1. As2 Sb2 Zn4 Zr1 in P4/mmm, #123: MACE-MPA-0 (machine-learned potential) minimum optical phonon frequency ω$_{min}$ at the Γ point (imaginary modes negative) 21.05 cm-1
2. hexagonal CdSe, under uniaxial strain of +3% in the [0001] direction: DFT-PBEsol minimum optical phonon frequency ω$_{min}$ at the Γ point (imaginary modes negative) 32.66 cm-1
3. PtS2 in P-3m1: rev-vdW-DF2 minimum optical phonon frequency ω$_{min}$ at the Γ point (imaginary modes negative) 292.6 cm-1
4. In3Al2P2Sb3 in Imm2: PET-OMat-S (machine-learned potential) minimum optical phonon frequency ω$_{min}$ at the Γ point (imaginary modes negative) 35.82 cm-1